According to DFT-PBEsol, CsFeI3 (space group C2/m) has a largest normal-mode wavenumber at the simulation cell's Brillouin-zone center of 266.6 cm⁻¹ and a maximum local spin moment of 3.272 Bohr magnetons.
At the DFT-r2SCAN level, ordered InAs0.5Sb0.5 (space group P-4m2) shows a largest normal-mode wavenumber at the simulation cell's Brillouin-zone center of 200.3 cm⁻¹.
According to SevenNet-0 (machine-learned potential), CdIn7Sn (space group Fmm2) has a largest normal-mode wavenumber at the simulation cell's Brillouin-zone center of 72.85 cm⁻¹ and a mixing enthalpy with respect to I4/mmm CdIn8 and I4/mmm CdSn8 of -3.635 meV atom⁻¹.
At the MACE-MPA-0+D3(BJ) (machine-learned potential) level, Cd5Hg7S12 (space group Pm) shows a largest normal-mode wavenumber at the simulation cell's Brillouin-zone center of 282.4 cm⁻¹ and a mixing enthalpy with respect to R3m CdS and R3m HgS of 2.807 meV atom⁻¹.